First-principles data

Calculations on an unsupported 8-cation-layer (011) slab cleaved from ferroelectric o-HfO$_2$ (Pca21) (polar c axis, coverage of 1 HF per 37 Å² on each face) with r²SCAN+rVV10 (remark: the same calculation in HSE06 missed its lab check; it may have no barrier to the lower form; sensitive to the arrangement of H; only metastable; the k-mesh can miss a band edge) yield an ionization energy from the bulk VBM at the positive polar surface of 6.99 eV and an ionization energy from the bulk VBM at the negative polar surface of 9.26 eV.
Calculations on a freestanding (112)-oriented tetragonal ZrO$_2$ (P42/nmc) thin film with a thickness of 8 cation layers (HCl adsorbed on both surfaces at 1 per 37 Å² each, indexed to lattice parameters 3.6, 3.6 and 5.2 Å) with one-shot HSE06 on r²SCAN+rVV10 orbitals and geometries (remark: not checked against measurements; it may have no barrier to the lower form; sensitive to the arrangement of H; only metastable; the k-mesh can miss a band edge) yield a depth of the valence band maximum below the higher of the two surface vacuum levels of 9.06 eV, an E$_{vac}$ − E$_{VBM}$ at the surface with the lower E$_{vac}$ of 8.81 eV, an electron affinity of the surface with the higher vacuum level of 3.52 eV, an electron affinity of the surface with the lower vacuum level of 3.28 eV and a computed E$_g$ (counting any surface states) of 5.5 eV.
Calculations on an unsupported 7-cation-layer (110) slab cleaved from ferroelectric o-Hf$_{0.5}$Zr$_{0.5}$O$_2$ (Pca21) (P$_s$ along c, interleaved Hf and Zr atomic layers, nothing adsorbed) with one-shot HSE06 on r²SCAN+rVV10 orbitals and geometries (remark: this method missed its lab check; the k-mesh can miss a band edge) yield a bulk-referenced ionization potential on the side with the higher vacuum level of 7.04 eV and an E$_{vac}$ − E$_{VBM}$(bulk) on the side with the lower vacuum level of 6.90 eV.
With one-shot HSE06 on r²SCAN+rVV10 orbitals and geometries, we obtain for a freestanding anatase (I41/amd) TiO$_2$ (100) slab with 8 cation layers (2×1 cell, with 2 × (O replaced by 2 F) on each face per 72 Å² cell) (remark: this method missed its lab check; the k-mesh can miss a band edge) an IP (bulk VBM, average of both sides) of 9.38 eV.